r2SCAN meta-GGA gives a (110)-oriented triclinic Ag3F14Hf2 surface (P-1, no. 2) (outermost layer F, subsurface Ag) an outward shift δz of outer F atoms with respect to mid-slab of 0.05 Å.

r2SCAN with HSE06 band edges gives interstitial Ge in Ca4GeP4 (P42/nmc) (in the growth that favours it most) (remark: further charges may be stable) a defect formation energy with EF halfway between the VBM and CBM of 1.68 eV.

HSE06 hybrid DFT predicts that a (001)-oriented orthorhombic O3Sr2Zn surface (Pnma, no. 62) (outermost layer Zn, subsurface O, from the bulk band edges) has a valence band maximum below the vacuum level of 5.8 eV.

r2SCAN meta-GGA predicts that a (10-11)-oriented hexagonal In2Pd4SrY surface (P-6m2, no. 187) (outermost layer In, subsurface Y) has a work function Φ of 3.5 eV.

HSE06 hybrid DFT predicts that the (110) surface of Zn3(BO3)2 (P-1) (ending in ZnO over ZnO2, from the bulk band edges) has an electron affinity (EA) of 3.1 eV.

r2SCAN meta-GGA gives the (10-10) surface of SrBi2O6 (P-31m) (ending in half a plane of SrO2 over Bi, from the bulk band edges) a valence band maximum below the vacuum level of 6.8 eV.

r2SCAN+U gives a disordered solid solution of Ni0.75Fe0.25WO4 (P2/c, no. 13) an energy of mixing of 1.3 meV/atom, a regular solution parameter Ω of 0.041 eV per shared site, a net spin moment ms of 0.00 μB per atom, a ρ_calc of 7.81 g/cm3 and a unit-cell volume increase over the Vegard value of -0.1 %.

HSE06 hybrid DFT gives Sc incorporated on the Al sublattice paired with Ti incorporated on the Al sublattice (Sc_Al–Ti_Al) in w-AlN a net spin magnetic moment ms at defect charge +1 of 0 μB, a net spin magnetic moment ms at defect charge 0 of 1 μB and a net spin magnetic moment ms at defect charge -1 of 2 μB.